Within DFT-HSE06, monoclinic Cd23PtSe24 [#8] is found to have a ΔE_f of -0.56 eV per atom.
Within DFT-r2SCAN, orthorhombic FePtB [#63] (no spin) is found to have a ΔE_f of -0.06 eV per atom.
Within DFT-r2SCAN, cubic CoIrAl2 [#225] is found to have a ΔE_f of -0.82 eV per atom.
NaCoTiO4 [P-1] was studied in DFT-r2SCAN, where its ΔE_f equals -2.33 eV per atom.
Within DFT-r2SCAN, cubic Sc4As3 [#220] is found to have a ΔE_f of -1.35 eV per atom.
GdMg11FeSi11O36 [Pm] was studied in DFT-r2SCAN, where its ΔE_f equals -2.77 eV per atom.
Within DFT-r2SCAN, monoclinic Cu13Ta4Nb8O36 [#12] is found to have a ΔE_f of -2.13 eV per atom.
Within r2SCAN+U+rVV10, Cu6SnO8 [Fm-3m] is found to have a ΔE_f of -0.98 eV per atom.
MgZnSiO4 [Pnma] was studied in DFT-HSE06, where its ΔE_f equals -2.51 eV per atom.
tetragonal NaMn7Ir6As [#129] was studied in DFT-r2SCAN, where its ΔE_f equals -0.50 eV per atom.
Within r2SCAN+rVV10, orthorhombic MnTh2N3 [#71] is found to have a ΔE_f of -1.64 eV per atom.
triclinic Ba12MoSn4P11 [#1] was studied in r2SCANh, where its ΔE_f equals -0.95 eV per atom.
tetragonal RhIn [#123] was studied in r2SCAN+rVV10, where its ΔE_f equals -0.54 eV per atom.
monoclinic Na10TaGaP6 [#4] was studied in DFT-r2SCAN, where its ΔE_f equals -0.60 eV per atom.
triclinic Ba2Zr6N9 [#2] was studied in DFT-r2SCAN, where its ΔE_f equals -1.71 eV per atom.
triclinic Tl2Co5O10 [#2] was studied in DFT-r2SCAN, where its ΔE_f equals -1.17 eV per atom.
Within r2SCAN+U, orthorhombic CuWO4 [#65] is found to have a ΔE_f of -1.66 eV per atom. In the lab, CuWO4 (P-1) shows a formation enthalpy of -1105 kJ/mol (298 K).
Tl4GeS3 [P21/m] was studied in vdW-DF3-opt2, where its ΔE_f equals -0.30 eV per atom.
Within r2SCAN+rVV10, monoclinic Ta5SbSe3 [#8] is found to have a ΔE_f of -0.49 eV per atom.
Within DFT-r2SCAN, hexagonal ScRe3Al8 [#191] is found to have a ΔE_f of -0.17 eV per atom.
Within r2SCAN+rVV10, tetragonal Be2SnGeP4 [#82] is found to have a ΔE_f of -0.31 eV per atom.
monoclinic Ba7Ca16BeBr48 [#8] was studied in r2SCAN0, where its ΔE_f equals -2.39 eV per atom.
NaCaMgZrCo3Si3 [P4/nmm] was studied in r2SCAN+rVV10, where its ΔE_f equals -0.52 eV per atom.
Within DFT-r2SCAN, tetragonal Ba2YCu3O6 [#123] is found to have a ΔE_f of -2.13 eV per atom.
Cu7GaAl6O14 [C2/m] was studied in DFT-r2SCAN, where its ΔE_f equals -2.17 eV per atom.
Within r2SCAN+rVV10, orthorhombic BeGaAsTe [#17] is found to have a ΔE_f of -0.42 eV per atom.
Within DFT-HSE06, hexagonal Ca3PbO [#194] is found to have a ΔE_f of -1.60 eV per atom.
orthorhombic CsNd2CuSe3S [#63] was studied in DFT-HSE06, where its ΔE_f equals -1.73 eV per atom.
Within DFT-r2SCAN, tetragonal Gd3Ni2B2N3 [#139] is found to have a ΔE_f of -1.27 eV per atom.
Within DFT-r2SCAN, hexagonal Nd3Y4Pt3 [#186] is found to have a ΔE_f of -0.85 eV per atom.
Within DFT-r2SCAN, cubic MoCo2Zn [#225] is found to have a ΔE_f of 0.04 eV per atom.
Nb2Ge [I4/mcm] was studied in DFT-r2SCAN, where its ΔE_f equals -0.43 eV per atom.